Relaxed structures from a DFT study of interstitial Cl in InAl3P4 (P-43m)

They can include metastable forms and reference structures, such as a clean host or a free molecule. Learned potentials proposed many of the starting structures, and made any amorphous part.

A periodic cell (Al18ClIn6P24, charge -1), relaxed in r2SCAN with forces of up to 0.11 eV/Å left:
49
Lattice="-5.5794 -5.5794 5.5794 -5.5794 5.5794 5.5794 -5.5794 0 -11.1589" pbc="T T T"
P -7.083 1.44 -7.072
In -5.561 0.034 -5.651
Al -8.364 -2.822 -5.552
Al -8.393 2.741 -5.599
P -9.908 -4.148 -4.161
P -7.041 -1.283 -4.154
P -9.742 1.452 -4.144
Al -11.251 -2.801 -2.83
Al -2.82 -0.026 -2.813
Al -8.381 0.052 -2.807
Al -5.598 2.743 -2.805
Al -11.186 2.792 -2.839
P -9.647 -1.549 -1.553
P -12.607 1.417 -1.584
P -4.141 -1.49 -1.485
P -9.704 4.102 -1.489
P -7.041 1.451 -1.445
P -7.047 -4.144 -1.291
In -11.072 -0.114 -0.109
In -5.593 -0.039 -0.029
Al -8.354 2.79 -0.007
Al -8.373 -2.796 0.053
P -9.718 -4.139 1.449
P -12.612 -1.587 1.413
P -1.503 -1.469 1.421
Cl -12.605 1.413 1.412
P -9.598 1.417 1.425
P -4.154 1.434 1.427
P -7.03 -1.455 1.472
P -7.04 4.1 1.474
Al -5.592 -2.808 2.78
Al -13.954 0.027 2.751
Al -8.341 0 2.795
Al -2.824 -0.02 2.76
Al -11.223 2.756 2.752
Al -5.59 2.763 2.791
P -7.079 -4.138 4.078
P -9.722 -1.465 4.099
P -4.127 -1.486 4.104
P -7.03 1.439 4.146
P -4.134 4.111 4.103
Al -8.404 -2.812 5.544
In -5.66 5.541 5.518
In -11.156 -0.044 5.618
In -5.574 -0.04 5.569
Al -8.399 2.768 5.565
P -7.086 -1.462 6.985
P -9.724 1.442 7.026
Al -8.389 -0.008 8.319

A periodic cell (Al18ClIn6P24, charge +1), relaxed in r2SCAN with forces of up to 0.15 eV/Å left:
49
Lattice="-5.5794 -5.5794 5.5794 -5.5794 5.5794 5.5794 -5.5794 0 -11.1589" pbc="T T T"
P -6.997 -1.419 -9.706
P -7.033 1.502 -7.077
Al -8.255 -2.643 -5.697
In -5.57 0.006 -5.631
Al -8.369 2.798 -5.579
P -10.156 -3.577 -4.671
P -6.996 -1.436 -4.123
P -9.676 1.461 -4.133
Cl -9.819 -5.104 -3.204
Al -2.828 -0.016 -2.86
Al -11.344 -2.55 -2.845
Al -8.351 0.007 -2.8
Al -5.516 2.724 -2.805
Al -11.097 2.794 -2.795
P -9.708 -1.461 -1.51
P -4.102 -1.453 -1.467
P -7.003 1.436 -1.462
P -12.577 1.476 -1.462
P -6.963 -4.119 -1.417
P -15.268 -1.409 -1.44
P -9.641 3.934 -1.27
In -0.206 0.008 -0.245
Al -8.383 -2.795 -0.029
In -11.113 0.012 -0.009
In -5.558 -0.013 -0.016
Al -8.279 2.659 0.128
P -9.696 -4.152 1.391
P -12.51 -1.53 1.426
P -7.069 -1.422 1.411
P -4.131 1.471 1.437
P -9.69 1.4 1.512
P -6.991 4.127 1.472
Al -5.63 -2.731 2.748
Al -2.786 0.049 2.749
Al -8.355 -0.017 2.824
Al -11.12 2.783 2.782
Al -5.549 2.803 2.802
Al -13.527 -0.412 3.183
P -7.176 -4.043 3.993
P -9.727 -1.449 4.115
P -4.151 -1.393 4.074
P -7.028 1.484 4.117
Al -8.422 -2.757 5.568
In -11.09 0.016 5.637
In -5.582 0.053 5.571
Al -8.348 2.815 5.582
P -7.185 -1.288 6.981
P -9.718 1.545 7.052
Al -8.432 0.109 8.388

A periodic cell (Al18ClIn6P24, atomic moments summing to 0.5 μB), relaxed in r2SCAN with forces of up to 0.10 eV/Å left:
49
Lattice="-5.5794 -5.5794 5.5794 -5.5794 5.5794 5.5794 -5.5794 0 -11.1589" pbc="T T T"
P -7.011 1.505 -7.077
Al -8.322 -2.601 -5.734
In -5.57 -0.03 -5.646
Al -8.352 2.786 -5.572
P -10.363 -3.291 -4.933
P -7.018 -1.455 -4.126
P -9.675 1.453 -4.128
P -12.553 4.16 -4.135
Cl -9.774 -5.07 -3.183
Al -11.289 -2.606 -2.88
Al -2.829 -0.024 -2.863
Al -8.351 -0.004 -2.793
Al -5.515 2.713 -2.793
Al -11.1 2.785 -2.777
P -9.71 -1.468 -1.5
P -4.103 -1.473 -1.472
P -6.967 -4.153 -1.396
P -15.254 -1.411 -1.424
P -6.998 1.417 -1.447
P -12.595 1.484 -1.442
P -9.643 3.857 -1.214
Al -8.38 -2.807 -0.026
In -11.142 -0.007 0.001
In -5.538 -0.024 -0.006
Al -8.282 2.611 0.164
P -9.707 -4.167 1.388
P -7.066 -1.427 1.416
P -4.12 1.509 1.404
P -12.523 -1.542 1.463
P -9.707 1.366 1.54
P -6.99 4.103 1.484
Al -2.747 0.105 2.688
Al -5.619 -2.721 2.771
Al -8.351 -0.028 2.836
Al -11.148 2.762 2.792
Al -5.533 2.805 2.819
Al -13.614 -0.434 3.209
P -7.164 -4.078 3.987
P -4.114 -1.296 3.974
P -9.719 -1.456 4.12
P -7.02 1.478 4.122
In -5.697 -5.527 5.413
Al -8.38 -2.742 5.552
In -5.567 0.02 5.568
Al -8.334 2.814 5.588
In -11.086 -0.001 5.65
P -7.187 -1.275 7.01
P -9.721 1.548 7.056
Al -8.435 0.119 8.398

A periodic cell (Al18ClIn6P24, charge +3), relaxed in r2SCAN with forces of up to 0.11 eV/Å left:
49
Lattice="-5.5794 -5.5794 5.5794 -5.5794 5.5794 5.5794 -5.5794 0 -11.1589" pbc="T T T"
P -9.619 4.045 -7.082
P -7.102 1.397 -6.911
P -8.979 -3.592 -6.572
In -11.166 -0.045 -5.54
In -5.529 0.04 -5.515
Al -8.41 2.762 -5.5
Al -8.454 -2.016 -5.115
P -12.544 4.14 -4.172
P -9.712 1.405 -4.079
P -6.885 -1.227 -3.77
Cl -9.958 -4.386 -3.584
Al -2.829 -0.027 -2.774
Al -11.135 2.821 -2.831
Al -5.62 2.8 -2.725
Al -8.411 0.131 -2.571
Al -11.328 -2.733 -2.528
P -12.587 1.32 -1.682
P -7.101 -4.132 -1.371
P -4.098 -1.483 -1.396
P -9.769 -1.425 -1.375
P -7.042 1.527 -1.316
P -9.768 4.018 -1.311
In -5.581 -0.03 0.011
Al -8.425 -2.777 0.067
In -11.253 0.033 0.102
Al -8.387 2.764 0.158
P -7.072 -1.439 1.443
P -9.727 -4.093 1.529
P -12.692 -1.452 1.517
P -9.753 1.421 1.541
P -4.127 1.425 1.454
P -7.041 4.116 1.536
Al -5.654 -2.846 2.663
Al -2.685 0.054 2.686
Al -8.389 -0.042 2.829
Al -5.573 2.737 2.792
Al -11.132 2.711 2.938
Al -13.903 -0.179 3.071
P -4.068 -1.478 3.937
P -7.066 -4.108 4.077
P -6.996 1.389 4.134
P -9.724 -1.464 4.155
In -5.643 5.464 5.307
Al -8.42 -2.855 5.544
In -11.195 -0.048 5.607
Al -8.329 2.748 5.585
P -6.968 -1.634 6.961
P -9.689 1.415 6.998
Al -8.342 -0.152 8.186

A periodic cell (Al18ClIn6P24, charge +2, atomic moments summing to 0.4 μB), relaxed in r2SCAN:
49
Lattice="-5.5794 -5.5794 5.5794 -5.5794 5.5794 5.5794 -5.5794 0 -11.1589" pbc="T T T"
Al -8.269 0.036 -8.468
P -9.613 4.047 -7.088
P -7.059 1.431 -6.977
P -8.96 -3.414 -6.486
In -11.074 -0.094 -5.584
In -5.609 -0.029 -5.543
Al -8.391 2.747 -5.527
Al -8.907 -2.266 -4.519
P -12.512 4.162 -4.19
P -9.69 1.405 -4.086
P -6.939 -1.326 -3.834
Cl -9.914 -4.526 -3.55
Al -2.823 -0.021 -2.784
Al -11.118 2.819 -2.837
Al -5.587 2.782 -2.757
Al -11.313 -2.635 -2.616
Al -8.341 0.118 -2.608
P -12.613 1.398 -1.632
P -7.078 -4.138 -1.378
P -4.077 -1.479 -1.398
P -9.755 -1.396 -1.385
P -7.013 1.536 -1.33
P -9.742 3.997 -1.305
Al -8.453 -2.803 0.045
In -5.574 -0.035 0
In -11.244 0.074 0.094
Al -8.366 2.753 0.161
P -7.108 -1.438 1.4
P -4.123 1.419 1.445
P -9.752 -4.151 1.483
P -12.652 -1.474 1.487
P -7.021 4.12 1.531
P -9.737 1.434 1.555
Al -5.658 -2.803 2.631
Al -8.37 -0.028 2.828
Al -5.565 2.729 2.793
Al -11.131 2.753 2.929
Al -13.827 -0.247 3.096
P -4.117 -1.481 3.858
P -7.075 -4.08 4.056
P -9.718 -1.466 4.131
P -6.974 1.384 4.146
Al -8.425 -2.838 5.548
In -11.164 -0.046 5.606
Al -8.301 2.755 5.582
P -7.033 -1.538 6.943
P -9.693 1.443 6.985
Al -8.368 -0.072 8.235
In -11.195 -0.073 10.845

A periodic cell (Al18ClIn6P24, charge +3), relaxed in r2SCAN with forces of up to 0.11 eV/Å left:
49
Lattice="-5.5794 -5.5794 5.5794 -5.5794 5.5794 5.5794 -5.5794 0 -11.1589" pbc="T T T"
P -7.732 -1.005 -7.76
P -9.717 -1.648 -7.004
Cl -6.913 2.104 -6.915
Al -8.372 -2.898 -5.494
In -5.447 -0.264 -5.465
Al -8.559 3.169 -5.32
P -9.586 1.429 -4.172
P -12.565 3.921 -4.162
P -7.077 -1.485 -4.079
P -9.767 -4.144 -4.035
Al -10.893 -2.413 -2.976
Al -5.557 -2.761 -2.754
Al -13.939 0.072 -2.793
Al -8.244 0.085 -2.754
Al -2.864 0.097 -2.814
Al -11.068 2.675 -2.801
P -4.107 -1.4 -1.453
P -9.649 4.09 -1.518
P -7.027 -4.043 -1.418
P -9.613 -1.3 -1.421
P -12.597 1.456 -1.442
P -6.96 1.527 -1.424
Al -8.356 -2.731 0.004
In -5.566 -0.007 0.011
In -11.122 0.081 0.033
Al -8.334 2.822 0.012
P -4.283 1.815 1.3
P -9.781 -4.059 1.383
P -7.109 4.261 1.435
P -7.028 -1.411 1.47
P -12.583 -1.299 1.535
P -9.685 1.542 1.455
Al -5.622 -2.843 2.71
Al -8.353 0.086 2.739
Al -11.152 -2.728 2.788
Al -2.811 1.029 2.774
Al -5.703 2.996 2.804
Al -13.927 0.091 2.885
P -9.703 -1.333 4.037
P -7.095 -4.065 4.117
P -7.011 1.514 4.082
Al -8.351 -2.592 5.457
In -11.175 0.019 5.543
In -5.505 0.095 5.471
Al -8.44 2.738 5.523
In -5.698 -5.485 5.621
P -6.996 -1.34 6.971
P -9.72 1.441 7.007
P -9.758 -1.336 9.73

A periodic cell (Al18ClIn6P24, charge +1), relaxed in r2SCAN with forces of up to 0.14 eV/Å left:
49
Lattice="-5.5794 -5.5794 5.5794 -5.5794 5.5794 5.5794 -5.5794 0 -11.1589" pbc="T T T"
P -7.046 1.446 -7.087
P -9.669 -1.415 -7.023
Al -8.409 2.728 -5.66
Al -8.386 -2.806 -5.583
In -5.613 0.024 -5.615
P -9.914 -4.181 -4.335
P -7.026 -1.453 -4.11
P -9.725 1.451 -4.141
Al -2.757 0.118 -2.851
Al -11.18 -2.797 -2.823
Al -5.38 -2.561 -2.768
Al -8.379 0.013 -2.802
Al -11.232 2.722 -2.806
Al -5.607 2.785 -2.808
Cl -7.967 -4.126 -2.389
P -9.693 -1.451 -1.458
P -7.048 1.467 -1.471
P -9.81 4.032 -1.452
P -3.982 -1.282 -1.422
P -12.656 1.43 -1.448
P -6.525 -3.614 -0.935
In -11.174 0.018 -0.011
In -5.572 0.064 -0.008
Al -8.385 2.774 -0.019
Al -8.356 -2.55 0.197
P -12.628 -1.542 1.344
P -9.715 -4.081 1.398
P -4.125 1.499 1.44
P -7.082 4.134 1.44
P -1.472 -1.446 1.462
P -9.734 1.486 1.474
P -6.991 -1.271 1.587
Al -14.396 -0.432 2.352
Al -5.542 -2.715 2.809
Al -2.805 0.021 2.757
Al -5.608 2.791 2.766
Al -8.388 0.11 2.862
P -7.062 -4.018 4.045
P -9.721 -1.438 4.087
P -4.157 4.113 4.081
P -7.041 1.515 4.167
In -5.761 5.516 5.395
Al -8.379 -2.754 5.567
In -5.596 0.004 5.562
Al -8.366 2.83 5.602
In -11.074 -0.094 5.675
P -7.049 -1.429 7.024
P -9.694 1.493 7.063
Al -8.388 0 8.37

A periodic cell (Al18ClIn6P24, atomic moments summing to 0.5 μB), relaxed in r2SCAN with forces of up to 0.19 eV/Å left:
49
Lattice="-5.5794 -5.5794 5.5794 -5.5794 5.5794 5.5794 -5.5794 0 -11.1589" pbc="T T T"
P -6.995 -1.422 -9.72
P -7.029 1.427 -7.075
P -9.681 -1.411 -6.998
Al -8.511 2.745 -5.771
In -5.594 -0.097 -5.672
Al -8.348 -2.784 -5.588
P -9.695 1.45 -4.155
P -9.671 -4.127 -4.14
P -7.023 -1.47 -4.128
P -12.477 -1.455 -4.006
Al -5.957 2.473 -3.242
Al -8.403 -0.046 -2.815
Al -2.787 -0.01 -2.813
Al -13.878 0.067 -2.813
Al -11.134 2.792 -2.835
Al -11.068 -2.821 -2.729
P -6.988 -4.15 -1.472
P -4.107 -1.454 -1.474
P -7.076 1.395 -1.489
P -12.557 1.493 -1.454
P -9.67 4.103 -1.525
P -9.658 -1.481 -1.413
Al -8.366 2.801 -0.051
Al -8.327 -2.809 0.013
In -11.147 -0.02 0.002
In -5.574 -0.02 -0.025
P -12.832 -1.497 1.2
P -9.713 -4.227 1.352
P -4.114 1.442 1.428
P -9.658 1.466 1.442
P -7.026 4.157 1.375
P -7.035 -1.429 1.493
Al -13.92 -0.027 2.736
Al -5.521 2.891 2.685
Al -2.783 -0.01 2.766
Al -11.127 2.782 2.771
Al -5.561 -2.707 2.85
Al -8.22 0.141 2.86
Cl -10.473 -1.358 3.014
P -7.027 -4.118 4.099
P -6.879 1.632 4.105
P -8.868 -0.798 4.948
In -5.596 0.022 5.576
Al -8.321 2.843 5.566
Al -8.195 -2.853 5.721
In -11.094 0.143 5.704
P -9.645 1.621 7.13
P -9.704 -1.372 9.574
In -11.127 0.008 11.125

A periodic cell (Al18ClIn6P24, atomic moments summing to 0.5 μB), relaxed in r2SCAN with forces of up to 0.29 eV/Å left:
49
Lattice="-5.5794 -5.5794 5.5794 -5.5794 5.5794 5.5794 -5.5794 0 -11.1589" pbc="T T T"
P -7.134 1.482 -7.123
P -9.659 -1.467 -7.021
P -9.71 4.109 -7.025
In -5.67 0.018 -5.685
In -11.112 -0.034 -5.558
Al -8.376 2.819 -5.586
Al -8.319 -2.765 -5.538
P -9.699 -4.036 -4.064
P -6.963 -1.422 -4.082
P -9.703 1.502 -4.147
P -12.567 4.106 -4.081
Al -11.19 -2.735 -2.776
Al -8.335 0.105 -2.849
Cl -4.197 0.813 -2.784
Al -13.923 -0.034 -2.725
Al -11.127 2.797 -2.742
Al -2.453 -0.399 -2.326
P -9.691 -1.312 -1.566
P -7.04 1.508 -1.452
P -7.01 -4.111 -1.413
P -12.596 1.466 -1.426
P -9.682 4.151 -1.411
P -4.064 -1.737 -1.214
Al -8.302 -2.613 -0.125
In -11.148 0.006 0.019
In -5.571 -0.04 -0.043
Al -8.374 2.784 0.029
In -16.627 -0.017 0.109
P -10.318 -3.372 0.668
P -4.131 1.419 1.411
P -7.005 -1.47 1.489
P -12.759 -1.3 1.461
P -9.68 1.442 1.476
P -6.994 4.083 1.483
Al -11.276 -2.634 2.717
Al -2.817 -0.015 2.743
Al -5.534 -2.818 2.822
Al -8.344 -0.009 2.807
Al -14.005 0.101 2.848
Al -5.535 2.732 2.794
Al -11.103 2.761 2.834
P -9.706 -1.465 4.098
P -6.982 1.408 4.145
P -6.896 -4.15 4.234
Al -8.369 -2.817 5.564
In -11.124 -0.007 5.603
Al -8.267 2.612 5.742
P -7.058 -1.441 7.022
P -9.686 1.369 7.13

A periodic cell (Al18ClIn6P24, charge +1), relaxed in r2SCAN with forces of up to 0.16 eV/Å left:
49
Lattice="-5.5794 -5.5794 5.5794 -5.5794 5.5794 5.5794 -5.5794 0 -11.1589" pbc="T T T"
P -7.263 1.231 -7.085
Al -8.381 -2.842 -5.585
In -5.609 -0.034 -5.618
Al -8.415 2.754 -5.634
P -9.748 -4.24 -4.222
P -9.735 1.435 -4.153
P -7.044 -1.501 -4.134
Al -11.615 -3.243 -3.214
Al -8.272 0.086 -2.905
Al -2.85 -0.043 -2.784
Al -11.189 2.748 -2.796
Al -5.601 2.791 -2.816
Al -5.615 -2.766 -2.709
P -12.629 1.4 -1.469
P -9.739 4.075 -1.465
P -7.1 -4.127 -1.442
Cl -10.601 -2.534 -1.354
P -4.155 -1.469 -1.406
P -7.038 1.477 -1.438
P -9.209 -0.951 -1.004
In -5.614 -0.023 0.011
Al -8.397 2.799 0.018
Al -8.194 -2.786 0.197
In -11.2 0.183 0.182
P -9.729 -4.144 1.449
P -12.646 -1.473 1.418
P -4.166 1.419 1.442
P -7.066 4.116 1.461
P -6.937 -1.447 1.613
P -9.684 1.545 1.582
Al -2.954 -0.176 2.724
Al -14.008 -0.039 2.794
Al -8.375 -0.005 2.839
Al -5.625 2.744 2.761
Al -5.581 -2.894 2.859
P -7.1 -4.187 4.128
P -9.762 -1.459 4.092
P -7.043 1.437 4.148
P -4.152 4.06 4.067
P -4.173 -1.572 4.162
Al -8.47 -2.828 5.515
In -5.638 5.452 5.498
In -11.202 -0.024 5.575
In -5.582 -0.046 5.551
Al -8.404 2.738 5.589
P -7.131 -1.482 6.939
P -9.732 1.403 7.04
P -7.071 4.055 7.024
Al -8.406 -0.054 8.36

A periodic cell (Al18ClIn6P24, charge +1), relaxed in r2SCAN with forces of up to 0.14 eV/Å left:
49
Lattice="-5.5794 -5.5794 5.5794 -5.5794 5.5794 5.5794 -5.5794 0 -11.1589" pbc="T T T"
P -7.045 1.437 -7.046
P -9.698 4.057 -6.993
Al -8.401 -2.813 -5.6
Al -8.382 2.749 -5.555
In -11.125 5.549 -5.588
In -5.675 0.1 -5.463
P -9.778 1.225 -4.326
P -9.696 -4.145 -4.107
P -7.061 -1.481 -4.136
Al -11.614 2.337 -3.23
Al -11.16 -2.811 -2.789
Al -5.512 -2.727 -2.83
Al -8.411 -0.026 -2.794
Al -2.736 0.036 -2.762
Cl -9.756 3.081 -2.247
P -9.714 -1.483 -1.455
P -4.103 -1.409 -1.501
P -12.735 1.329 -1.458
P -6.896 -3.996 -1.421
P -7.048 1.462 -1.45
P -9.211 4.649 -0.942
Al -8.351 -2.762 0.006
In -11.156 -0.019 -0.022
In -5.582 -0.016 -0.022
Al -8.155 2.812 0.201
P -1.532 -1.459 1.356
P -9.698 1.472 1.417
P -9.668 -4.086 1.491
P -12.618 -1.457 1.483
P -7.026 -1.447 1.452
P -4.129 1.419 1.453
P -6.882 4.161 1.597
Al -5.579 -2.836 2.732
Al -11.146 -2.779 2.821
Al -8.392 -0.01 2.76
Al -2.805 -0.029 2.779
Al -13.752 0.193 2.796
Al -5.525 2.725 2.856
P -4.107 -1.541 4.041
P -6.991 -4.113 4.147
P -9.686 -1.468 4.125
P -7.065 1.418 4.099
In -5.674 -0.2 5.414
Al -8.426 2.775 5.501
Al -8.378 -2.827 5.583
In -11.123 -0.017 5.565
P -7.06 -1.511 7.037
P -9.682 1.427 7.007
Al -8.447 -0.099 8.35

A periodic cell (Al18ClIn6P24, atomic moments summing to 0.5 μB), relaxed in r2SCAN with forces of up to 0.12 eV/Å left:
49
Lattice="-5.5794 -5.5794 5.5794 -5.5794 5.5794 5.5794 -5.5794 0 -11.1589" pbc="T T T"
Al -8.357 -0.054 -8.307
P -9.683 4.109 -7.038
P -9.704 -1.468 -6.918
P -7.009 1.311 -6.897
Al -8.397 2.727 -5.559
Al -8.358 -2.826 -5.494
In -5.551 -0.14 -5.455
In -11.149 5.52 -5.52
P -9.637 -4.241 -4.055
P -9.739 1.387 -4.075
P -12.616 4.084 -4.069
P -7.054 -1.518 -4.022
P -4.116 1.381 -4.048
Cl -11.797 -1.434 -3.045
Al -5.661 2.711 -2.823
Al -8.39 -0.073 -2.704
Al -2.781 -0.05 -2.725
Al -11.175 2.738 -2.738
Al -10.758 -3.162 -2.304
P -7.031 -4.174 -1.384
P -4.151 -1.465 -1.404
P -12.645 1.417 -1.41
P -7.059 1.409 -1.408
P -9.7 4.063 -1.418
P -9.472 -1.545 -1.165
In -11.153 -0.066 0.025
Al -8.376 2.753 0.045
In -5.596 -0.027 0.065
Al -8.213 -2.874 0.232
P -12.643 -1.523 1.441
P -4.116 1.421 1.519
P -9.755 1.452 1.486
P -7.044 4.133 1.452
P -7.021 -1.405 1.617
Al -8.433 0.029 2.845
Al -5.583 2.836 2.762
Al -5.631 -2.728 2.928
Al -13.893 -0.096 2.852
Al -11.175 2.749 2.872
P -9.835 -1.5 4.031
P -7.083 1.583 4.057
P -7.034 -4.169 4.196
Al -8.538 -2.876 5.476
In -5.636 0.107 5.484
In -11.126 -0.02 5.615
Al -8.4 2.803 5.625
P -7.865 -0.821 6.262
P -9.852 1.601 7.083
Al -8.518 0.114 8.338

A periodic cell (Al18ClIn6P24, atomic moments summing to 0.5 μB), relaxed in r2SCAN with forces of up to 0.22 eV/Å left:
49
Lattice="-5.5794 -5.5794 5.5794 -5.5794 5.5794 5.5794 -5.5794 0 -11.1589" pbc="T T T"
P -7.29 1.201 -7.122
In -5.584 0.001 -5.654
Al -8.366 2.765 -5.673
Al -8.344 -2.825 -5.602
P -9.713 -4.238 -4.257
P -7.018 -1.466 -4.158
P -9.697 1.473 -4.188
Al -11.526 -3.246 -3.128
Al -8.202 0.168 -2.92
Al -5.577 -2.744 -2.758
Al -2.817 -0.028 -2.811
Al -11.152 2.781 -2.827
P -7.054 -4.107 -1.492
P -12.593 1.432 -1.502
P -6.913 1.602 -1.521
P -9.692 4.112 -1.506
P -4.13 -1.446 -1.435
Cl -10.452 -2.684 -1.337
P -8.904 -0.631 -0.89
In -5.622 0.013 -0.042
Al -8.349 2.804 -0.033
Al -8.244 -2.717 0.054
In -11.109 0.142 0.052
P -9.664 -4.137 1.41
P -12.573 -1.451 1.352
P -4.143 1.433 1.399
P -7.027 4.134 1.431
P -9.662 1.568 1.534
P -6.909 -1.464 1.556
Al -11.055 -2.714 2.702
Al -2.964 -0.179 2.689
Al -13.937 -0.027 2.733
Al -5.574 2.77 2.73
Al -5.561 -2.888 2.824
Al -8.309 0.035 2.773
P -7.068 -4.181 4.104
P -4.161 -1.58 4.138
P -9.665 -1.399 4.071
P -6.989 1.46 4.117
Al -8.412 -2.807 5.505
In -11.173 0 5.533
In -5.548 -0.038 5.542
Al -8.377 2.752 5.548
In -5.605 5.468 5.474
P -7.061 -1.492 6.956
P -9.696 1.416 7.008
P -7.051 4.07 6.989
Al -8.355 -0.031 8.325
P -9.686 -1.492 9.617

A periodic cell (Al18ClIn6P24, charge -1), relaxed in r2SCAN:
49
Lattice="-5.5794 -5.5794 5.5794 -5.5794 5.5794 5.5794 -5.5794 0 -11.1589" pbc="T T T"
P -7.068 1.411 -7.041
P -9.708 4.061 -7.006
P -9.709 -1.512 -6.848
In -5.622 -0.037 -5.589
Al -8.383 2.734 -5.567
Al -8.366 -2.851 -5.506
P -9.697 -4.186 -4.084
P -12.612 -1.521 -4.121
P -7.038 -1.494 -4.109
P -9.705 1.404 -4.11
P -12.44 4.079 -4.101
Al -11.177 -2.854 -2.794
Al -13.937 -0.12 -2.762
Al -8.396 -0.055 -2.806
Al -2.817 -0.019 -2.824
Al -11.102 2.741 -2.755
Al -5.6 2.766 -2.822
P -4.153 -1.473 -1.567
P -9.735 -1.5 -1.481
P -12.632 1.419 -1.456
P -7.125 1.488 -1.522
P -7.039 -4.161 -1.442
P -9.703 4.099 -1.416
In -5.688 0.046 -0.093
Al -8.424 -2.823 -0.014
In -16.71 -0.009 -0.019
In -11.181 -0.043 -0.024
Al -8.402 2.763 0.027
P -9.745 -4.16 1.429
P -12.634 -1.482 1.442
P -7.171 -1.476 1.43
Cl -4.167 -1.474 1.426
P -9.741 1.408 1.436
P -4.168 1.527 1.437
P -7.067 4.081 1.465
Al -5.548 -2.826 2.778
Al -2.826 -0.093 2.778
Al -13.947 -0.047 2.817
Al -8.422 -0.03 2.783
Al -11.169 2.752 2.768
Al -5.605 2.773 2.805
P -7.056 -4.16 4.118
P -9.731 -1.505 4.1
P -7.071 1.418 4.123
Al -8.389 -2.807 5.569
In -11.187 -0.098 5.572
In -5.625 -0.012 5.615
Al -8.39 2.759 5.641
P -9.7 1.222 7.056

A periodic cell (Al36ClIn12P48, charge -1), relaxed in r2SCAN:
97
Lattice="5.5794 11.1589 5.5794 5.5794 5.5794 -11.1589 -5.5794 11.1589 -5.5794" pbc="T T T"
P 1.27 18.203 -15.263
Al 0.01 13.942 -13.943
P 1.48 15.269 -12.63
P 4.124 23.805 -12.586
P 4.098 18.219 -12.424
In 0.01 11.167 -11.164
Al 2.802 13.939 -11.171
In 0.031 16.729 -11.179
Al -2.785 13.954 -11.148
In 5.59 16.732 -11.108
Al 2.762 19.551 -11.072
P 4.126 9.718 -9.733
P 1.476 12.616 -9.716
P 7.014 12.642 -9.706
P -1.44 15.296 -9.719
P 4.11 15.272 -9.69
P 1.431 18.187 -9.664
P 4.125 20.89 -9.67
P 7.027 23.753 -9.702
Al 2.79 5.566 -8.358
Al 2.811 11.157 -8.403
Al 0.008 13.943 -8.406
Al 5.569 13.952 -8.376
Al 2.776 16.721 -8.358
Al 5.581 19.527 -8.369
Al 5.513 8.389 -8.345
Al 8.349 11.231 -8.344
Al 2.788 22.327 -8.346
P -1.428 12.588 -7.153
P 1.542 9.617 -7.113
P 4.133 12.608 -7.057
P 4.112 7.017 -7.014
P 7.036 9.705 -7.027
P 1.447 15.271 -7.019
P 7.037 15.271 -7.038
P 4.12 18.189 -7.048
P 1.451 20.86 -7.028
P 7.036 20.86 -7.037
P 4.119 23.785 -7.028
In 0.104 11.064 -5.681
In -0.003 5.584 -5.58
Al 2.805 8.335 -5.56
In 5.576 11.157 -5.58
Al 2.828 13.937 -5.585
Al 8.361 13.95 -5.556
In 5.588 16.739 -5.596
In 11.109 16.719 -5.591
In 0.017 16.803 -5.59
Al 2.8 19.524 -5.587
Al 8.377 19.524 -5.589
Al -2.769 13.928 -5.523
P -1.423 9.587 -4.155
P 1.47 7.014 -4.116
P 4.138 9.688 -4.126
Cl -1.422 12.584 -4.148
P 1.573 12.591 -4.145
P 7.029 12.611 -4.111
P 4.143 15.289 -4.136
P 9.69 15.264 -4.106
P -1.466 15.475 -4.108
P 1.485 18.214 -4.109
P 7.056 18.172 -4.143
P 4.145 20.844 -4.15
Al 0.013 2.788 -2.79
Al 2.801 5.56 -2.791
Al 0.004 8.327 -2.793
Al 5.567 8.365 -2.777
Al -2.771 11.204 -2.805
Al 2.823 11.15 -2.793
Al -0.052 13.934 -2.802
Al 5.575 13.946 -2.786
Al 2.795 16.718 -2.795
Al 0.012 19.537 -2.776
Al 5.594 19.498 -2.822
Al 2.806 22.302 -2.825
P 1.482 4.101 -1.461
P -1.451 7.016 -1.452
P 4.1 7.055 -1.466
P 1.444 9.711 -1.463
P 1.455 15.272 -1.466
P 4.13 18.18 -1.486
P 4.125 12.618 -1.447
P 7.029 15.275 -1.448
P 1.472 20.866 -1.446
In 0.033 5.564 -0.016
Al 2.776 8.381 -0.002
In 5.577 11.165 0.005
Al 2.788 13.954 -0.002
In -0.002 16.723 -0.011
Al 2.8 19.483 -0.004
P 4.129 9.699 1.455
P 1.478 12.621 1.473
P 7.037 12.61 1.45
P 4.132 15.276 1.454
Al 2.792 11.151 2.789
Al 2.795 16.729 2.785
P 4.114 12.617 4.099
